## ErPS₄ (I4₁/acd)
DFT-r2SCAN results
energy spacing of the two uppermost valence bands: 0.00 eV

## α-GaO₂H
DFT-r2SCAN results
energy spacing of the two uppermost valence bands: 0.00 eV

## CdLaRbS₃ (Cmcm)
r²SCAN+rVV10 results
energy spacing of the two uppermost valence bands: 0.00 eV

## Sr2CdUO6 (P21/c)
DFT-r2SCAN results
energy spacing of the two uppermost valence bands: 0.00 eV

## WBa₃O₅Cl₂ (Cmcm)
DFT-r2SCAN results
energy spacing of the two uppermost valence bands: 0.08 eV

## TiRb₂Si₆O₁₅ (Cc)
DFT-r2SCAN results
energy spacing of the two uppermost valence bands: 0.00 eV

## In₃Rb₂ (I4/mmm)
DFT-r2SCAN results
energy spacing of the two uppermost valence bands: 0.20 eV

## C₁₀H₁₁NOS (P1̄)
r²SCAN+rVV10 results
energy spacing of the two uppermost valence bands: 0.12 eV

## LaKGeS₄ (P2₁)
r²SCAN+rVV10 results
energy spacing of the two uppermost valence bands: 0.24 eV

## PbCa₂Rb₃F₉ (P3̄m1)
DFT-r2SCAN results
energy spacing of the two uppermost valence bands: 1.86 eV

## K4Zn2GeSi (Amm2)
DFT-r2SCAN results
energy spacing of the two uppermost valence bands: 0.77 eV

## C₈H₁₀FNO₄ (C2)
r²SCAN+rVV10 results
energy spacing of the two uppermost valence bands: 0.02 eV

## Al₁₀Si₂O₁₉ (Pm)
DFT-r2SCAN results
energy spacing of the two uppermost valence bands: 0.17 eV

## wurtz-kesterite ZnAg₂SiS₄
DFT-r2SCAN results
energy spacing of the two uppermost valence bands: 0.19 eV

## C₆H₁₁BrN₂O (P1̄)
r²SCAN+rVV10 results
energy spacing of the two uppermost valence bands: 0.43 eV

## CrPHS (R3m)
r²SCAN+rVV10 results
energy spacing of the two uppermost valence bands: 1.11 eV